Simulation summary

Calculations on hole carriers in BaB12H12 (P31c, trigonal) with r2SCAN + spin-orbit coupling (remark: The holes are so heavy that they may hop rather than move in bands, which the calculation assumes) yield a Seebeck coefficient at 900 K and a carrier concentration of 1e+18 cm⁻³ of 893 μV/K, a Seebeck coefficient at 900 K and a carrier concentration of 1e+19 cm⁻³ of 695 μV/K, a Seebeck coefficient at 900 K and a carrier concentration of 1e+20 cm⁻³ of 496 μV/K and a Seebeck coefficient at 900 K and a carrier concentration of 1e+21 cm⁻³ of 299 μV/K.
With r2SCAN + spin-orbit coupling, we obtain for hole carriers in Y(NH3)(BH4)3 (Cmc2_1, orthorhombic) a Seebeck coefficient at 900 K and a carrier concentration of 1e+18 cm⁻³ of 808 μV/K, a Seebeck coefficient at 900 K and a carrier concentration of 1e+19 cm⁻³ of 610 μV/K, a Seebeck coefficient at 900 K and a carrier concentration of 1e+20 cm⁻³ of 412 μV/K and a Seebeck coefficient at 900 K and a carrier concentration of 1e+21 cm⁻³ of 219 μV/K.
Calculations on hole carriers in SrCa8Sb6 (R-3, rhombohedral) with r2SCAN + spin-orbit coupling yield a Seebeck coefficient at 900 K and a carrier concentration of 1e+18 cm⁻³ of 594 μV/K, a Seebeck coefficient at 900 K and a carrier concentration of 1e+19 cm⁻³ of 401 μV/K, a Seebeck coefficient at 900 K and a carrier concentration of 1e+20 cm⁻³ of 213 μV/K and a Seebeck coefficient at 900 K and a carrier concentration of 1e+21 cm⁻³ of 75 μV/K.
With r2SCAN + spin-orbit coupling, we obtain for hole carriers in LiLa4AuO8 (Cmmm, orthorhombic) a Seebeck coefficient at 900 K and a carrier concentration of 1e+18 cm⁻³ of 806 μV/K, a Seebeck coefficient at 900 K and a carrier concentration of 1e+19 cm⁻³ of 607 μV/K, a Seebeck coefficient at 900 K and a carrier concentration of 1e+20 cm⁻³ of 409 μV/K and a Seebeck coefficient at 900 K and a carrier concentration of 1e+21 cm⁻³ of 212 μV/K.